DFT results

r2SCAN run on Nb2S (C2/m), Cl replacing S (Cl_S) (site 1 of 2), on 1 of 12 sublattice sites finished: cell parameter a = 13.76 Å, cell length b = 3.364 Å, c = 9.177 Å, average distance from the impurity site to the 6 nearest atoms = 2.670 Å, per-atom volume change ΔV/V_0 = 0.190 %